Within DFT-PBEsol, cesium magnesium arsenide (CsMgAs) in #12 (remark: doubtful) is found to have an orientationally averaged electronic relative permittivity εr,∞ of 7.085 and a direction-averaged n(0) of 2.662.

Li6PO5I in F-43m was studied in HLE16, where its orientationally averaged electronic relative permittivity εr,∞ equals 2.601, its direction-averaged n(0) equals 1.613 and its birefringence n∥ − n⊥ relative to the optic axis equals 0.000.

Within DFT-r2SCAN, ZnIn2SiO6 in R3 is found to have a lowest Γ-point phonon frequency excluding acoustic modes (imaginary reported as negative) of 112.0 cm^-1, an orientationally averaged electronic relative permittivity εr,∞ of 4.072, a direction-averaged n(0) of 2.018 and a birefringence n∥ − n⊥ relative to the optic axis of -0.064.

Within DFT-PBEsol, barium magnesium zinc selenide (BaMgZnSe3) in #63 is found to have an electron band mass of 0.37 mₑ.

reidite (ZrSiO4) was studied in MS2 (remark: doubtful: it includes the strain energy of another functional's geometry), where its E_f equals -3.12 eV/atom. Measurements on ZrSiO4 (zircon, I41/amd) find a formation enthalpy of -2033.4 kJ/mol (298 K).

Within rVV10, Al2SeSCl2 in #2 is found to have a lowest Γ-point phonon frequency excluding acoustic modes (imaginary reported as negative) of 55.61 cm^-1.

Within DFT-HSE06, Ta2NbAu in P4/mmm is found to have an atomic volume of 17.7 Å3/atom.

osmium indium oxide (OsInO4) in #14 was studied in DFT-PBEsol, where its average DOS within approximately ±0.4 eV of the Fermi level equals 0.579 states/eV per atom, its spin polarization P close to the Fermi level equals -4.12 %, its Voigt–Reuss–Hill shear modulus equals 77.90 GPa, its Young's modulus (Voigt–Reuss–Hill average) equals 206.4 GPa, its frequency of the highest optical mode at Γ in the computed cell equals 705.8 cm^-1 and its largest local magnetic moment (spin contribution) equals 0.229 Bohr magnetons.